Computed values

(110)-oriented Zr₆C₅ surface (C2/m), 4.7 Å slab by DFT (r2SCAN) -> average nearest-neighbor distance 2.162 Å, distance between the top and bottom atomic planes of the slab 3.694 Å, shortest interatomic contact 2.112 Å
(101̄1)-oriented Mn₂Te₃ surface (P6₃/mcm), 6.1 Å slab by DFT (PBEsol) -> average nearest-neighbor distance 2.607 Å, distance between the top and bottom atomic planes of the slab 5.337 Å, shortest interatomic contact 2.568 Å
(100)-oriented Mg₂BaO₃ surface (Immm), 8.9 Å slab by hybrid DFT (HSE06) -> average nearest-neighbor distance 2.101 Å, distance between the top and bottom atomic planes of the slab 7.306 Å, shortest interatomic contact 1.932 Å
(112̄0)-oriented ScYCTe surface (P6₃mc), 3.7 Å slab by DFT (r2SCAN) -> average nearest-neighbor distance 2.376 Å, distance between the top and bottom atomic planes of the slab 2.999 Å, shortest interatomic contact 2.122 Å
Ti5Ta (P-62m), (10-10) surface, 17.4 Å film by DFT (PBEsol) -> average nearest-neighbor distance 2.777 Å, distance between the top and bottom atomic planes of the slab 16.00 Å, shortest interatomic contact 2.657 Å
(001)-oriented NdP₅ surface (P2₁/m), 10.4 Å slab by DFT (PBEsol) -> average nearest-neighbor distance 2.307 Å, distance between the top and bottom atomic planes of the slab 10.14 Å, shortest interatomic contact 2.206 Å
(010)-oriented Au₅Hf surface (Cmmm), 18.1 Å slab by DFT (r2SCAN) -> average nearest-neighbor distance 2.831 Å, distance between the top and bottom atomic planes of the slab 16.14 Å, shortest interatomic contact 2.797 Å
(010)-oriented MgLiCl₂Br surface (P2₁/m), 9.4 Å slab by hybrid DFT (HSE06) -> average nearest-neighbor distance 2.407 Å, distance between the top and bottom atomic planes of the slab 8.510 Å, shortest interatomic contact 2.303 Å